{"formula": "γ-LiFeO₂", "xc": "r²SCAN+U", "V/N [A^3/atom]": 8.9}
{"formula": "Lu2Rh3Ge", "sg": "R-3m", "case": "(01-12) surface", "xc": "DFT (r2SCAN)", "surface energy γ [J m-2]": 1.70}
{"formula": "24R-SiC(112̄0) slab", "experimental value": "SiC (6H, P63mc): electron affinity 3.45 eV; SiC (cubic, F-43m): ionisation energy 7 eV (photoemission threshold)", "xc": "band alignment in G0W0 (on r²SCAN's bands)", "E_vac − E_VBM at the G0W0 level [eV]": 7.07, "one-shot GW electron affinity at the most stable facet [eV]": 4.10}
{"formula": "K₂Cd₂O₃(011) slab", "sg": "No. 14", "xc": "DFT (r2SCAN)", "surface energy γ [J m-2]": 0.58}